Simulation summary

We ran r2SCAN+rVV10 on SrAs(10-11) surface [P-62m, No. 189] (outermost layer Sr, subsurface As and, on the other side, outermost layer As, subsurface Sr) and found that its mean surface energy is 0.89 J/m² and its mean tensile surface stress averaged over directions is 0.4 N/m.